Calculated properties

Ni substituting for Si at the asymmetric 104° grain boundary (2 -3 5)/(-1 0 -1) in MnP-type NiSi, lowest arrangement found, 3.16 antisite atoms per nm² | r2SCAN (remark: not checked against measurements; a lower structure may exist) | mean segregation energy per antisite atom (segregated state minus substitutional state in bulk NiSi): -1.64 eV